First-principles data

ZnCl$_2$ in Pnnm, orthorhombic
functional: HSE06@PBE
calculated E$_{gap}$: 4.70 eV

HfZrO4 in R-3m
functional: SCAN
calculated E$_{gap}$: 4.04 eV